Computed values

LiCa7Ge3H3 (#62), B substitutional on Ge, site 4c at 0.39 0.25 0.42 | r²SCAN with HSE06 band edges | number of unpaired electrons in the 0 charge state: 1 | number of unpaired electrons in the -1 charge state: 0.00
Tb2Rh3Sn5 (#36), (1 0 0)-oriented surface, top layer Tb2Rh3Sn5, then Tb2Rh3Sn5 | r²SCAN | work function Φ: 4.26 eV
Ta2Ni3S8 (#55), W substitutional on Ta, in the growth that favours it most | r²SCAN with HSE06 band edges (remark: further charges may be stable) | formation energy (E_F = E_g/2): 0.28 eV
HfZrO4 (Pc), Ta on Hf's site next to a vacancy of Hf, an ordered alloy | PBE0 (remark: the host may rearrange around Ta_Hf–v_Hf(+1); the host may rearrange around Ta_Hf–v_Hf(0)) | ε(+/0) − E_v: 1.85 eV
Ca4PtO6 (#167), neutral vacant Ca site, site 6a at 0 0 0.25, Ca-rich | r²SCAN | formation energy before geometry optimization: 8.05 eV | change in total magnetization: 2 μ_B
BaLa2MnS5 (#140), neutral vacant Ba site, Ba-rich | r²SCAN | ΔE_f: 6.97 eV
wurtzite cadmium telluride (#186), Y substitutional on Cd | DD-RSH-CAM | ε(+/0) − E_v: 2.01 eV | donor ionization energy (+/0): 0.01 eV
Gd3CuO6 (#2), (0 1 -1)-oriented surface, top layer a half layer of CuO2, then GdO, from the bulk band edges | HSE | electron affinity: 4.52 eV